copper aluminum ditelluride [R3m, rhombohedral], [1-100] axis strained uniaxially by +3% | r2SCAN (remark: without LO-TO splitting) | highest optical phonon frequency at Γ 367 cm^-1